Simulation summary

Q: What does r2SCAN meta-GGA give for tetragonal Ru4VTi2Si (P4/mmm)?
A: The net magnetic moment μ is 0.00 μB per atom.

Task: estimate the r2SCAN meta-GGA result for trigonal V4KC2O2 (P-3m1).
Answer: net magnetic moment μ 0.00 μB per atom